Calculated properties

| compound | space group | functional | magnetic moment [μB/atom] |
|---|---|---|---|
| CaCrBr5Cl | P1 | DFT (r2SCAN) | 0.25 |
| Sr2CuCoSi2 | P-4m2, #115 | DFT (r2SCAN) | 0.21 |